Computed values

an O vacancy holding one H in amorphous Ga-Zn oxide (Ga:Zn = 2:1), charge 0, with H bonded to Zn at 1.71 Å, Ga at 1.76 Å, and 2.45 Å from the nearest O by r²SCAN (remark: a learned potential made the glass) → net charge on H by Bader partitioning -0.49 e
cubic indium(III) oxide, C–H defect pair (C_O–H_i), charge -1, C1 symmetry, local vibrational mode: the highest of 4, mainly a stretch of C-H by PBEsol at r²SCAN's lattice → vibrational frequency in the harmonic approximation 2916 cm⁻¹
gas-phase reaction Al(CH3)3 + cyclo[OSiH2OSiH2OSiH2OSiH2] → Al(OSiH2OSiH2OSiH2OSiH2CH3)(CH3)2, second reactant: a molecular model of a siloxane ring of four Si; surface modeled: silica by ωB97M-V//ωB97X-D3(BJ) → Eckart tunneling coefficient of the highest-lying transition state at 100 °C 1, Eckart tunneling coefficient of the highest-lying transition state at 200 °C 1, Eckart tunneling coefficient of the highest-lying transition state at 300 °C 1, Eckart tunneling coefficient of the highest-lying transition state at 400 °C 1
CH2NH2* dissociation to CH2* + NH2* on Al3Ti(110)-Al by optB88-vdW//rev-vdW-DF2 (remark: the same calculation in rev-vdW-DF2 missed its lab check) → barrier height from the adsorbed reactant to the transition state 1.25 eV
initially clean GaN(10-10) with 3.0 adsorbed HF molecules per nm², 0.99 nm² cell by HSE06//r²SCAN+rVV10 → E_VBM − E_vac for the upper half of the slab -7.60 eV, lowest empty level of the top half of the slab, measured from vacuum -3.81 eV
gas-phase dissociative electron attachment e⁻ + Pd(allyl)(NH2) → Pd(NH2) + allyl⁻ by PBE0-D3(BJ)//ωB97X-D3(BJ) (remark: not checked against measurements) → Eth (thermochemical, 0 K) 2.24 eV
In-Ga-Zn oxide (amorphous, 1:3:2 metal atomic ratio), O atom (bonded to 2 Ga and 1 Zn at 1.85 to 1.92 Å) (the highest in coupling of 3 such), defect-free, quenched sample 7 by HSE06 on r²SCAN geometries (remark: such values missed their lab check; a learned potential made the glass) → ¹⁷O quadrupolar coupling constant C_Q 5.89 MHz
single gas-phase pair of neutral Sc and La atoms, lowest electronic state found by scalar-relativistic r²SCAN → highest occupied molecular orbital energy at a separation of 0.3 Å -5.23 eV, highest occupied molecular orbital energy at a separation of 0.35 Å -3.65 eV, highest occupied molecular orbital energy at a separation of 0.4 Å -4.52 eV, highest occupied molecular orbital energy at a separation of 0.45 Å -3.71 eV, highest occupied molecular orbital energy at a separation of 0.5 Å -2.29 eV, highest occupied molecular orbital energy at a separation of 0.6 Å -3.28 eV